| compound | space group | system | functional | remark | result | experiment |
|---|---|---|---|---|---|---|
| LuOs2Ge2 | I4/mmm | - | DFT (LDA) | without LO-TO splitting | top optical phonon 302 cm⁻¹ | - |
| CrZn12 | Im-3 | - | DFT-HSE06 | not the ground state | density of states within about 0.4 eV of the Fermi level 0.287 states/eV per atom; spin polarisation near the Fermi level 2.19 %; largest spin moment on one atom 3.767 μB | - |
| MgSe4Sn2Sr | Cmmm | biaxial ε∥ = +1.5%, (100) plane | DFT-r2SCAN | - | energy relative to the unstrained cell 3.538 meV/atom; mean in-plane stress, positive in tension 1.359 GPa | - |
| F4MnZn | Pnc2 | - | DFT-PBEsol | not the ground state | energy of formation -2.26 eV per atom | - |
| Al6Co5 | Immm | +0.8% [100] uniaxial strain | DFT-HSE06 | - | density of states within about 0.4 eV of the Fermi level 0.252 states/eV per atom; energy relative to the unstrained cell 0.795 meV/atom; uniaxial stress, positive in tension 2.620 GPa | - |
| zirconium(IV) nitride (Zr3N4) | Pnma | - | HSEsol+SOC | - | calculated smallest direct gap 1.994 eV | Zr3N4 (cubic (c-Zr3N4), I-43d): band gap = 1.6 eV |
| AuF6GaNa2 | C2/m | (100)-plane biaxial strain: +1%, cell clamped out of plane | DFT-PBEsol | - | calculated smallest direct gap 2.967 eV | - |
| Hf4MoTi | Amm2 | - | DFT-r2SCAN | - | volume 20.3 Å³ per atom | - |
| Ba2NiP2 | I4/mmm | at 3 GPa | AM05 | - | net moment 0.12 μB per atom | - |
| MnPd2Al | I4/mmm | - | v2-sregTM | - | net moment 1.03 μB per atom | - |
| K2Au2HfTe4 | C222 | - | DFT (LDA) | doubtful: it includes the strain energy of another functional's geometry | energy of formation -0.59 eV per atom | - |
| gallium oxide (Ga2O3) | Pbca | - | DFT-r2SCAN | - | lowest optical phonon at the zone centre (negative if imaginary) 90.43 cm⁻¹; mean electronic relative permittivity 4.110; long-wavelength refractive index (mean over directions) 2.027 | Ga2O3 (C2/m): refractive index = 1.92 (at 589 nm); Ga2O3 (β, C2/m): electronic permittivity = 3.57 |